[PBEsol] adsorbate-free Si(001)-(2x1), band of the symmetric stretch of H bonded to two Si (one mode per cell) at the reacting site after the step Si2H6(g) → Si2H5* + H* (at the two atoms of one dimer (bare Si and bare Ge)), A_cell = 2.4 nm² (remark: not checked against measurements; the product may have lower forms): IR intensity per cell with the field normal to the surface = 12 km/mol